Calculated properties

Calculations on AgPd2FeO4 (C2/m) (under biaxial strain of -3% in the (001) plane) with GGA-PBEsol (remark: doubtful) yield an E_strained − E_unstrained of 20.87 meV atom⁻¹.